Calculated properties

Task: estimate the r2SCAN meta-GGA result for trigonal ordered Ba₀.₅Ca₀.₅PdP in P3̄m1.
Answer: Ba 5d PDOS at EF (states/eV/Ba atom) 0.25, Ca 3d PDOS at EF (states/eV/Ca atom) 0.25, Pd 4d PDOS at EF (states/eV/Pd atom) 0.52 and P 3p PDOS at EF (states/eV/P atom) 0.85

Task: estimate the r2SCAN meta-GGA result for tetragonal AgBi₂Pd₅ in I4/mmm.
Answer: Pd 4d PDOS at EF (states/eV/Pd atom) 0.28, Ag 4d PDOS at EF (states/eV/Ag atom) 0.048, Bi 6s PDOS at EF (states/eV/Bi atom) 0.069 and Bi 6p PDOS at EF (states/eV/Bi atom) 0.39

Q: What does r2SCAN meta-GGA give for CoCuSn4 in P4/mmm?
A: The Co 3d PDOS at EF (states/eV/Co atom) is 0.63, the Cu 3d PDOS at EF (states/eV/Cu atom) is 0.070, the Sn 5s PDOS at EF (states/eV/Sn atom) is 0.080 and the Sn 5p PDOS at EF (states/eV/Sn atom) is 0.18.

Task: estimate the r2SCAN meta-GGA result for hexagonal DyInIr in P6̄2m.
Answer: Dy 5d PDOS at EF (states/eV/Dy atom) 0.62, Ir 5d PDOS at EF (states/eV/Ir atom) 0.45, In 5s PDOS at EF (states/eV/In atom) 0.044 and In 5p PDOS at EF (states/eV/In atom) 0.53

Q: What does r2SCAN meta-GGA give for Y3IrAg2 in Cmmm?
A: The Y 4d PDOS at EF (states/eV/Y atom) is 0.72, the Ir 5d PDOS at EF (states/eV/Ir atom) is 0.36 and the Ag 4d PDOS at EF (states/eV/Ag atom) is 0.067.

Q: What does r2SCAN meta-GGA give for trigonal Ca₂NTl₂ in P3̄m1?
A: The Ca 3d PDOS at EF (states/eV/Ca atom) is 0.098, the Tl 6s PDOS at EF (states/eV/Tl atom) is 0.077, the Tl 6p PDOS at EF (states/eV/Tl atom) is 0.50 and the N 2p PDOS at EF (states/eV/N atom) is 0.066.

Q: What does r2SCAN meta-GGA give for orthorhombic ordered Hf₂.₅Zr₂.₅Sn₃ in Amm2?
A: The Hf 5d PDOS at EF (states/eV/Hf atom) is 0.70, the Zr 4d PDOS at EF (states/eV/Zr atom) is 0.66, the Sn 5s PDOS at EF (states/eV/Sn atom) is 0.006 and the Sn 5p PDOS at EF (states/eV/Sn atom) is 0.077.

Task: estimate the r2SCAN meta-GGA result for hexagonal Cu₃YZn₂ in P6/mmm.
Answer: Y 4d PDOS at EF (states/eV/Y atom) 1.27, Cu 3d PDOS at EF (states/eV/Cu atom) 0.12 and Zn 3d PDOS at EF (states/eV/Zn atom) 0.015